Calculated properties

compound; space group; functional; result
tetragonal LiBa₂CuN₂; P4₂/mnm; DFT (r2SCAN); "shear modulus 24 GPa; Young's modulus E 63 GPa"
orthorhombic LiFe₂TaO₆; Fdd2; r²SCAN+U; "largest atomic magnetic moment 3.96 μ_B; saturation magnetisation μ_0M_s 0.00 T; energy advantage of parallel spin alignment over the best alternative arrangement -5 meV per magnetic atom"